First-principles data

r²SCAN+rVV10 predicts that an O dangling bond (backed by one Si) with added H near the interface of amorphous SiO2 on monolayer MoS2 (a-SiO2 side of interface 1, d = 1.1 Å) (remark: one site in one model; shallow levels aren't counted; a lower structure may be missing) has an energetically favoured defect charge q throughout the energy gap of single-layer MoS2 of 0.00 e.

HSE06+D3(BJ) gives an O vacancy near the interface of an amorphous HfO2 layer on a MoS2 monolayer (3.0 Å from interface 2 in a-HfO2, coordinated by 4 Hf) (remark: one site in one model; shallow levels aren't counted; a nearby site is lower; a lower state of another sort isn't counted; a lower structure may be missing) an energetically favoured defect charge q throughout the energy gap of single-layer MoS2 of 2 e.